At the r2SCAN+rVV10 level, InGa3Se6 [P1] shows an energy above competing phases of 10 meV/atom. According to r2SCAN+rVV10, F3Hg3O2Tl [P6_3mc] has an energy above competing phases of 81 meV/atom. At the r2SCAN+rVV10 level, Y2TaTe5 [P-1] shows an energy above competing phases of 44 meV/atom and a states at Fermi level of 0.20 per eV per atom. At the r2SCAN meta-GGA level, Ca2La4N6Ni3 [Immm] shows an energy above competing phases of 43 meV/atom. According to r2SCAN+U, CoFeGaO7Sc2 [Pmma] has an energy above competing phases of 35 meV/atom. According to r2SCAN meta-GGA, O2Pb [P4_2/nmc] has an energy above competing phases of 53 meV/atom and a states at Fermi level of 0.02 per eV per atom. According to r2SCAN meta-GGA, AgLa3O5 [P2_1/m] has an energy above competing phases of 32 meV/atom. At the r2SCAN meta-GGA level, TiNi5Ge [I4/mmm] shows an energy above competing phases of 15 meV/atom and a states at Fermi level of 0.39 per eV per atom. At the r2SCAN+rVV10 level, O4Sn3 [C2/m] shows an energy above competing phases of 83 meV/atom. At the r2SCAN+rVV10 level, Al3CO2 [P3] shows an energy above competing phases of 122 meV/atom. According to r2SCAN+rVV10, BIr3Sb [P-1] has an energy above competing phases of 96 meV/atom, a cohesive energy of 6.53 eV/atom and a states at Fermi level of 0.38 per eV per atom. According to r2SCAN+U, MoO5SiV [C2/c] has an energy above competing phases of -11 meV/atom. At the r2SCAN+U level, CaCr2O4 [Pmma] shows an energy above competing phases of 23 meV/atom. At the r2SCAN meta-GGA level, Al4AuPt4Rh2Y [I4/mmm] shows an energy above competing phases of 17 meV/atom and a states at Fermi level of 0.23 per eV per atom. According to r2SCAN+U, Mn3O6Te [R3] has an energy above competing phases of 31 meV/atom. According to r2SCAN meta-GGA, Au4La2O2Ti [I4/mmm] has an energy above competing phases of 73 meV/atom.